Q: What does r2SCAN+U and HSE06 give for the magnesium manganese oxide Mg4MnO5 in C2/m?
A: The highest polar longitudinal frequency is 691 cm-1.

Q: What does r²SCAN give for KSn(SO4)F in P-1?
A: The highest polar longitudinal frequency is 1219 cm-1.

Task: estimate the r²SCAN result for CsPO2F2 in Pnma.
Answer: highest polar longitudinal frequency 1360 cm-1

Task: estimate the r2SCAN+U and HSE06 result for the scandium titanium oxide Sc2Ti4O9 in Cc.
Answer: highest polar longitudinal frequency 735 cm-1

Task: estimate the r²SCAN result for Pb2OClF in Cmme.
Answer: highest polar longitudinal frequency 463 cm-1

Q: What does r²SCAN give for ordered Cd0.5Zn0.5S in I-42d?
A: The highest polar longitudinal frequency is 331 cm-1.

Task: estimate the r2SCAN+U and HSE06 result for CaFe2Ti2(PO4)6 in R3.
Answer: highest polar longitudinal frequency 1205 cm-1

Task: estimate the r2SCAN and r2SCAN+rVV10 result for Sr2ZnSbAs in Cmc21.
Answer: highest polar longitudinal frequency 242 cm-1

Q: What does r²SCAN give for chalcopyrite ZnSnN2?
A: The highest polar longitudinal frequency is 686 cm-1.

Q: What does r2SCAN and r2SCAN+rVV10 give for beta-KBiSe2?
A: The highest polar longitudinal frequency is 194 cm-1.

Q: What does r²SCAN give for Al2SnO(BO3)2 in R32?
A: The highest polar longitudinal frequency is 1385 cm-1.

Q: What does r²SCAN give for α-PbO2-type SnO2?
A: The highest polar longitudinal frequency is 735 cm-1.

Task: estimate the r2SCAN+U and HSE06 result for Sr3FeSbO7 in I4mm.
Answer: highest polar longitudinal frequency 803 cm-1

Task: estimate the r2SCAN and r2SCAN+rVV10 result for Ca3SbP in Pnma.
Answer: highest polar longitudinal frequency 345 cm-1

Q: What does r2SCAN+U and HSE06 give for CrGeNbO6 in P42nm?
A: The highest polar longitudinal frequency is 823 cm-1.

Q: What does r²SCAN give for rhombohedral Ca3SiO5?
A: The highest polar longitudinal frequency is 1038 cm-1.

Task: estimate the r2SCAN+U and HSE06 result for LaCr3(BO3)4 in R32.
Answer: highest polar longitudinal frequency 1451 cm-1

Q: What does r2SCAN+U and HSE06 give for NiP2O6 in C2/c?
A: The highest polar longitudinal frequency is 1352 cm-1.

Task: estimate the r²SCAN result for the lithium niobium oxide LiNb3O8 in Cmcm.
Answer: highest polar longitudinal frequency 1021 cm-1

Q: What does r2SCAN+U and HSE06 give for the cobalt chromium oxide CoCrO4 in Cmcm?
A: The highest polar longitudinal frequency is 1017 cm-1.

Q: What does r2SCAN and r2SCAN+rVV10 give for Mg3GeTe4 in I-42m?
A: The highest polar longitudinal frequency is 280 cm-1.

Q: What does r2SCAN and r2SCAN+rVV10 give for SeS in C2?
A: The highest polar longitudinal frequency is 543 cm-1.

Task: estimate the r²SCAN result for the titanium nickel ruthenium antimonide Ti2NiRuSb2 in I-42d.
Answer: highest polar longitudinal frequency 294 cm-1

Task: estimate the PBEsol+U result for Ca4IrO6 in R-3c.
Answer: highest polar longitudinal frequency 598 cm-1

Task: estimate the r2SCAN+U and HSE06 result for Ag2Mn3(P2O7)2 in P-1.
Answer: highest polar longitudinal frequency 1215 cm-1

Q: What does r2SCAN and HSE06 give for the barium copper oxide Ba3Cu2O5 in Immm?
A: The highest polar longitudinal frequency is 569 cm-1.

Task: estimate the r2SCAN+rVV10 and HSE06 result for C18H18CoN4O6 in P-1.
Answer: highest polar longitudinal frequency 3577 cm-1

Q: What does r2SCAN and r2SCAN+rVV10 give for Cs2AgAuCl6 in I4/mmm?
A: The highest polar longitudinal frequency is 328 cm-1.

Task: estimate the r2SCAN+U and HSE06 result for BaTi2(P2O7)2 in C2/c.
Answer: highest polar longitudinal frequency 1241 cm-1

Task: estimate the r²SCAN result for CaTi4N6 in Cmcm.
Answer: highest polar longitudinal frequency 904 cm-1

Q: What does r2SCAN+U and HSE06 give for MnSbF4 in I41/amd?
A: The highest polar longitudinal frequency is 479 cm-1.

Task: estimate the r2SCAN+rVV10 and HSE06 result for Ba2US6 in P42/nmc.
Answer: highest polar longitudinal frequency 507 cm-1